When Cs2GaCl5 (space group I4mm) is calculated with r2SCAN+D4, the formation energy from the elements is -1.91 eV per atom.
We ran r2SCAN+D3(BJ) on HfSnTe3S (space group P-1) and found that its formation energy from the elements is -0.68 eV per atom.
We ran r2SCAN meta-GGA on Nb3AsN (space group Pm-3m) and found that its formation energy from the elements is -0.56 eV per atom.
When YScSb (space group P4/nmm) is calculated with DFT (PBEsol), the formation energy from the elements is -0.94 eV per atom.
We ran DFT (PBEsol) on Sc3Pd2Pt (space group P4/mmm) and found that its formation energy from the elements is -1.01 eV per atom.
When Sr2Nb2O7 (space group C2/m) is calculated with r2SCAN meta-GGA, the formation energy from the elements is -3.13 eV per atom.
We ran optB88-vdW on GaScSeTe2 (space group R-3m) (remark: doubtful: it includes the strain energy of another functional's geometry) and found that its formation energy from the elements is -0.81 eV per atom.
When Ti2H (space group C2/m) is calculated with HSE06 hybrid DFT, the formation energy from the elements is -0.22 eV per atom.
When ZnCdP4 (space group Pc) is calculated with r2SCAN meta-GGA, the formation energy from the elements is -0.25 eV per atom.
We ran SevenNet-l3i5 (machine-learned potential) on MgAgF4 (space group P2_1/c) and found that its formation energy from the elements is -2.33 eV per atom.
When InAl2As2Sb (space group Cm) is calculated with vdW-DF2, the formation energy from the elements is -0.37 eV per atom.
When Sb4S5 (space group P2_1) is calculated with PET-OMAD-S+D3(BJ) (machine-learned potential), the formation energy from the elements is -0.21 eV per atom.
We ran HSE06 hybrid DFT on MnCo3 (space group Pm-3m) (remark: doubtful: it includes the strain energy of another functional's geometry) and found that its formation energy from the elements is -0.19 eV per atom.
When Mo6PtAg (space group Pm-3) is calculated with r2SCAN meta-GGA, the formation energy from the elements is 0.16 eV per atom.
We ran rSCAN on MnP-type PdGe (space group Pnma) (remark: doubtful: it includes the strain energy of another functional's geometry) and found that its formation energy from the elements is -0.42 eV per atom.
When Ca3PbTe2Br4 (space group Pm) is calculated with r2SCAN+rVV10, the formation energy from the elements is -1.93 eV per atom.